| Formula | Space group | Functional | Result |
|---|---|---|---|
| YPd5Sn2 intermetallic | Immm | DFT (r2SCAN) | color coordinate L* 77; CIELAB a* (+ red, − green) 1; b* (CIELAB color) 5; CIELAB chroma C* 5 |
| TiPdZn intermetallic | P6_3/mmc | DFT (r2SCAN) | reflectivity (450 nm) 53 %; reflectivity (550 nm) 64 %; reflectivity (633 nm) 64 %; reflectivity (650 nm) 63 % |
| C10H22Cl4Cu2N2 | P2_1/c | r2SCAN+rVV10 | main component Vzz of the EFG tensor at N 1.80 ×10²¹ V/m²; nitrogen electric field gradient (EFG) asymmetry parameter 0.99; abs(CQ) for N 0.888 MHz; highest N NQR frequency 0.885 MHz; main component Vzz of the EFG tensor at Cu 11.2 ×10²¹ V/m²; copper electric field gradient (EFG) asymmetry parameter 0.06 |
| SnRbSbTe3 | P2_1/m | r2SCAN+rVV10 | me* along b 0.15 m_0; [101]-direction electron mass 1.2 m_0; electron mass 13° off the [10−1] direction 4.3 m_0 |
| Mg4Au2Ga intermetallic | R-3m | DFT (r2SCAN) | electronic density of states at the Fermi level N(EF) 0.33 per eV per atom |
| Sc6PtSn2 intermetallic | P-62m | DFT (r2SCAN) | volume scaling exponent of the magnetic moment -1.36; bulk modulus of elasticity 76.8 GPa |
| Li4Ba3As4 | Immm | DFT (r2SCAN) | B/G 1.45; compressional wave velocity 4.05 km s⁻¹; transverse sound velocity 2.43 km s⁻¹; average sound velocity 2.69 km s⁻¹; Debye temperature 276 K; minimum lattice thermal conductivity 0.59 W/m·K |
| ZrWRh6 intermetallic | P4/mmm | DFT (r2SCAN) | interband ε2 at 3 eV 30; interband ε2 at 5 eV 11 |
| Fe2Pd6B | Fm-3m | DFT (r2SCAN) | largest magnetic moment from the spin density integrated over an atomic sphere 3.59 μ_B |
| Cs2Hg5 intermetallic | C2/m | DFT (r2SCAN) | average Bader charge of Cs 0.72 e; average Bader charge of Hg -0.29 e |
| Gd2SiO7C | P-1 | DFT (r2SCAN) | net spin moment 0.00 μ_B/atom |
| NaLiFePO4F | Pnma | r2SCAN+U | electron band mass 15.00 m_0 |